Calculated properties

According to r2SCAN, Pt2Cu3 in C2/m has a cell length a of 8.271 Å, a unit-cell edge length b of 3.785 Å and a lattice parameter c of 5.866 Å.

At the HSE12 level, a 2D form of MoTe<sub>2</sub> shows a CBM depth below vacuum of 3.54 eV.